We ran r2SCAN on BaGaAl3 in I4mm and found that its density of states at the Fermi level is 0.24 per eV per atom.